First-principles data

silicon (100) surface in the 2×1 reconstruction with one chlorine atom at each end of every dimer, etch step (*Si)2(*SiCl)SiCl + MeOH(g) → (*Si)2(*SiCl)Si(OCH3) + HCl(g) (MeOH replacing Cl), 1.18 nm² slab model
functional: transition-state theory on HSE06-D3(BJ)//r2SCAN+rVV10 with a ωB97M-V cluster correction
remark: r2SCAN+rVV10 missed its lab check on barriers
log10 of the reaction rate per free site in s⁻¹ from the gas phase at 1 Torr and 25 °C: -6.8
log10 of the reaction rate per free site in s⁻¹ from the gas phase at 1 Torr and 250 °C: -3.5
log10 of the reaction rate per free site in s⁻¹ from the gas phase at 1 Torr and 600 °C: -1.6
log10 of the rate constant in s⁻¹ for reaction from the adsorbed state at 25 °C: 0.6
log10 of the rate constant in s⁻¹ for reaction from the adsorbed state at 250 °C: 4.7

α-cristobalite SiO2(101) terminated by 4.9 non-geminal single silanol groups per nm², reaction O-H* + BCl3 → O-BCl2* + HCl (first ligand exchange), lateral cell area of 1.63 nm²
functional: transition-state theory on r2SCAN+rVV10
remark: this method missed its lab check on barriers; a lower path may exist; other bonds change too
log10 of the reaction rate per free site in s⁻¹ from the gas at 1 Torr and 100 °C: 3.8
log10 of the reaction rate per free site in s⁻¹ from the gas at 1 Torr and 200 °C: 3.1
log10 of the reaction rate per free site in s⁻¹ from the gas at 1 Torr and 300 °C: 2.6
log10 of the reaction rate per free site in s⁻¹ from the gas at 1 Torr and 400 °C: 2.3

otherwise H-covered Si0.5Ge0.5(001)-2×1, strained to the lattice of Si (−2.0%), reaction Si2H6(g) → SiH3* + SiH3* (dissociative adsorption) at the two atoms of one dimer (bare Si and bare Si), 2.36 nm² cell
functional: transition-state theory on rev-vdW-DF2//r2SCAN+rVV10
remark: r2SCAN+rVV10 missed its lab check on barriers; a lower path may exist; one random arrangement of the alloy
log10 of the reaction rate per free site in s⁻¹ from the gas at 1 Torr and 400 °C: -0.5
log10 of the reaction rate per free site in s⁻¹ from the gas at 1 Torr and 600 °C: 0.0
log10 of the reaction rate per free site in s⁻¹ from the gas at 1 Torr and 800 °C: 0.3
log10 of the reaction rate per free site in s⁻¹ from the gas at 1 Torr and 1000 °C: 0.6
log10 of the rate constant in s⁻¹ from the adsorbed state at 400 °C: 7.7
log10 of the rate constant in s⁻¹ from the adsorbed state at 600 °C: 8.7

Ge(111) with a single chlorine atom chemisorbed on each first-layer germanium atom, etch step (*Ge)3GeCl + MeOH(g) → (*Ge)3Ge(OCH3) + HCl(g) (MeOH replacing Cl), 1.25 nm² slab model
functional: transition-state theory on HSE06-D3(BJ)//r2SCAN+rVV10 with a CCSD(T) cluster correction
remark: r2SCAN+rVV10 missed its lab check on barriers
log10 of the reaction rate per free site in s⁻¹ from the gas phase at 1 Torr and 25 °C: -19.1
log10 of the reaction rate per free site in s⁻¹ from the gas phase at 1 Torr and 250 °C: -10.8
log10 of the reaction rate per free site in s⁻¹ from the gas phase at 1 Torr and 600 °C: -6.2
log10 of the rate constant in s⁻¹ for reaction from the adsorbed state at 25 °C: -11.8
log10 of the rate constant in s⁻¹ for reaction from the adsorbed state at 250 °C: -2.6

β-phase Si3N4 (0001) surface functionalized with NH2 at 6.0 groups/nm² and NH at 6.0 groups/nm², etch step (*N)2(*NH)SiH + HF(g) → (*N)2(*NH)SiF + H2(g) (HF replacing H), 1.50 nm² slab model
functional: transition-state theory on r2SCAN+rVV10
remark: this method missed its lab check on barriers
log10 of the reaction rate per free site in s⁻¹ from the gas phase at 1 Torr and 25 °C: -13.1
log10 of the reaction rate per free site in s⁻¹ from the gas phase at 1 Torr and 250 °C: -6.3
log10 of the reaction rate per free site in s⁻¹ from the gas phase at 1 Torr and 600 °C: -2.5
log10 of the rate constant in s⁻¹ for reaction from the adsorbed state at 25 °C: -12.8
log10 of the rate constant in s⁻¹ for reaction from the adsorbed state at 250 °C: -1.8
log10 of the rate constant in s⁻¹ for reaction from the adsorbed state at 600 °C: 4.1

otherwise hydrogen-covered 4H-SiC(000-1), reaction SiH3Cl(g) → SiH3* + Cl* (dissociative adsorption) at two neighbouring top atoms (bare C and bare C), lateral cell area of 0.98 nm²
functional: transition-state theory on r2SCAN+rVV10
remark: this method missed its lab check on barriers; a spin crossing wasn't calculated; its electronic state is in doubt
log10 of the reaction rate per free site in s⁻¹ from the gas at 1 Torr and 1100 °C: 1.6
log10 of the reaction rate per free site in s⁻¹ from the gas at 1 Torr and 1350 °C: 1.8
log10 of the reaction rate per free site in s⁻¹ from the gas at 1 Torr and 1600 °C: 2.0